Simulation summary

Q: What does HSE06 give for the (100) surface of CdK2SbH [P21/m, no. 11] (14.1 Å slab)?
A: The distance between the film's outermost nuclei is 12.50 Å and the shortest distance between two atoms is 1.906 Å.

Task: estimate the r2SCAN result for the (100) surface of HgC4N2H4Br2 [C2/m] (11.9 Å film).
Answer: distance between the film's outermost nuclei 10.29 Å and shortest distance between two atoms 1.083 Å